Calculated properties

Task: estimate the r2SCAN+rVV10 result for the (110) surface of PaVO5 (C2/c).
Answer: specific surface energy 0.73 J/m2

Q: What does r2SCAN+rVV10 give for the (110) surface of Zr₃GeO₈ (I4̄2m)?
A: The specific surface energy is 1.83 J/m2.

Q: What does r2SCAN+rVV10 give for the (100) surface of yttrium molybdenum nitride (YMoN₃) (Pna2₁)?
A: The specific surface energy is 1.70 J/m2.

Q: What does r2SCAN give for the (111) surface of L21 Cu₂TiAl?
A: The specific surface energy is 2.08 J/m2.